r2SCAN+rVV10 run on amorphous SiBCN with 8% H (modelled as Si28B24N54C8H10), reaction B-C + CH3OH → B-OCH3 + H-C of one molecule with one B-C bond, at one 1.55 Å bond picked as typical, with the attacked B bonded to 2 N and 1 C, and the leaving C to 2 B and 2 Si at angles of 99°, 111° and 118° to the bond, with the molecule beside it, before it reacts (remark: the glass is a bond-switching model) finished: B(attacked)–C(leaving) distance = 1.55 Å, distance between the attacked B and the O of the molecule = 3.77 Å, distance between the attacking molecule's oxygen and the transferring hydrogen = 0.99 Å, C(leaving)–H(transferred) distance = 6.10 Å